Computed values

When an AbC AcB-stacked antiparallel heterobilayer of CdCl₂ on ZrSe₂ (sites lettered from the bottom, anions in capitals, strained to a common lattice) is calculated with optB86b-vdW (remark: not checked against measurements; sensitive to the choice of valence shells), the interlayer spacing between the facing atomic planes is 3.039 Å.
We ran ωB97X-D3(BJ) on the ligand-exchange reaction (cod)PtH(CH₃) + AlH₃ → (cod)PtH₂ + AlH₂(CH₃) in the gas phase (cod: 1,5-cyclooctadiene) and found that its transition-state entropy at 298 K and 1 bar (relative to the separated reactants, singlet path, step 1 of 2) is -168.6 J/(mol K) and its zero-point contribution to the transition-state enthalpy (relative to the separated reactants, singlet path, step 1 of 2) is 9.4 kJ/mol.
When the metathesis reaction TaH₃Cl₂ + AlH₃ → TaH₄Cl + AlH₂Cl in the gas phase is calculated with PBE0-D3(BJ)//ωB97X-D3(BJ) (remark: not checked against measurements), the reaction enthalpy at 298 K is 47.4 kJ/mol.
When an oxygen-site vacancy next to silicon incorporated on the hafnium sublattice in monoclinic HfO₂ (P2₁/c) (on the O site with 3 Hf neighbours at a mean 2.08 Å, net spin 0 μB at charge -2 and 1 μB at charge -3, in a metastable form at charge -3) is calculated with r²SCAN (remark: a lower electronic state was found; it has rearranged away from the named sites; one charge is never the lowest (negative U); from an extrapolated curve; such values missed their lab check), the relaxation energy (charge -3, from the geometry of charge -2) is 0.79 eV and the Huang Rhys factor (charge -3, from the geometry of charge -2) is 30.